With HISS + transition-state theory with r2SCAN prefactors, we obtain for a-In-Ga-Zn-O (In:Ga:Zn = 1:3:6) containing an H_i defect (realization no. 3 of the 154-atom cell) (remark: a learned potential made the glass; the activation energy is too high, to judge by measurements) a log10 D<sub>0</sub> (cm²/s), q = +1, 100–400 °C of -2.0.